With PBEsol, we obtain for the (11-20) surface of TiNi3Zn4 intermetallic (R-3m, #166) (spin-unpolarized) a surface energy of 1.57 J/m2.

With r2SCAN, we obtain for the (10-10) surface of CaSe (calcium selenide) (P63/mmc, #194) a surface energy of 0.62 J/m2.

Calculations on the (111) surface of Ta19Pt3Zn8 intermetallic (Cm, #8) with r2SCAN yield a surface energy of 2.45 J/m2.

With r2SCAN, we obtain for the (210) surface of CaO (calcium oxide) (I4/m, #87) a surface energy of 0.68 J/m2. When CaO (Fm-3m) is measured, the mean surface energy is 1.31 J/m² (296 K, total surface energy, heat of solution).

With r2SCAN+rVV10, we obtain for the (101) surface of PtCuZn2 intermetallic (I4/mmm, #139) a surface energy of 1.75 J/m2.

Calculations on the (110) surface of Ti2TcAl intermetallic (Cmcm, #63) with r2SCAN yield a surface energy of 2.25 J/m2.

Calculations on the (001) surface of LaNiGa intermetallic (P4/nmm, #129) (spin-unpolarized) with PBEsol yield a surface energy of 0.53 J/m2.

With r2SCAN+rVV10, we obtain for Mg2InAl3Te4Se4(001) (P2, #3) a surface energy of 0.60 J/m2.

With r2SCAN, we obtain for the (114) surface of SrSnTe2 (P4/mmm) a surface energy of 0.34 J/m2.

With r2SCAN, we obtain for the (100) surface of sodium zinc fluoride (Na2ZnF4) (Fd-3m, #227) a surface energy of 0.57 J/m2.

Calculations on the (10-10) surface of CuTe (copper monotelluride) (P3m1, #156) with r2SCAN+rVV10 yield a surface energy of 0.37 J/m2.

With r2SCAN, we obtain for the (211) surface of dysprosium protactinium oxide (DyPaO4) (I41/a, #88) a surface energy of 1.19 J/m2.

With r2SCAN, we obtain for Ge3Te2O12(0001) (R-3, #148) a surface energy of 1.02 J/m2.

With r2SCAN, we obtain for K2PdSi5S12(100) (P4/nbm, #125) a surface energy of 0.10 J/m2.

With r2SCAN+rVV10, we obtain for the (001) surface of barium silver tin sulfide (BaAg2SnS4) (I222, #23) a surface energy of 0.46 J/m2.

With r2SCAN, we obtain for the (001) surface of lanthanum scandium germanide (LaSc3Ge2) (P4/nmm, #129) a surface energy of 0.63 J/m2.

Calculations on the (20-1) surface of Sc7ZrV7O29(CO3) (Cm, #8) with r2SCAN yield a surface energy of 0.58 J/m2.

With r2SCAN, we obtain for the (10-10) surface of nickel beryllium germanide (Ni5BeGe3) (P63/mcm, #193) (spin-unpolarized) a surface energy of 1.11 J/m2.

Calculations on the (0001) surface of copper hafnium oxide (Cu4Hf3O8) (R-3m, #166) with r2SCAN (remark: may be polar) yield a surface energy of 1.71 J/m2.

With r2SCAN+rVV10, we obtain for the (110) surface of CaSnTe2 (P4/nmm) a surface energy of 0.38 J/m2.

Calculations on Sr2CaAlO4F(100) (P4/mbm, #127) with r2SCAN yield a surface energy of 1.20 J/m2.

With r2SCAN+rVV10, we obtain for the (111) surface of As4S3 (tetraarsenic trisulfide) (Pnma, #62) a surface energy of 0.15 J/m2.

Calculations on FeB-type zirconium monogermanide(211) with r2SCAN yield a surface energy of 1.49 J/m2.

With r2SCAN+rVV10, we obtain for Tl3SbS3(31-42) (R3m, #160) a surface energy of 0.34 J/m2.

Calculations on Tl4SeCl2(312) (I-42d, #122) with r2SCAN+rVV10 yield a surface energy of 0.32 J/m2.

With r2SCAN, we obtain for the (0001) surface of indium hafnium nitride (InHf4N3) (P63/mmc, #194) a surface energy of 1.87 J/m2.

With r2SCAN, we obtain for the (2-1-12) surface of Pt2ThO6 (P-31m) a surface energy of 1.59 J/m2.

With r2SCAN, we obtain for the (0001) surface of scandium tungsten nitride (ScW3N6) (P63/mcm, #193) a surface energy of 1.28 J/m2.

Calculations on the (01-12) surface of ZnSnF6 (zinc hexafluorostannate) (R-3, #148) with r2SCAN+rVV10 yield a surface energy of 0.54 J/m2.

Calculations on the (221) surface of TiPdPt2 intermetallic (P4/mmm, #123) with r2SCAN yield a surface energy of 2.13 J/m2.

Calculations on Al32AsP31(001) (Pm, #6) with r2SCAN yield a surface energy of 0.35 J/m2.

Calculations on HfTiSi3Se(010) (Cmcm, #63) with r2SCAN yield a surface energy of 0.09 J/m2.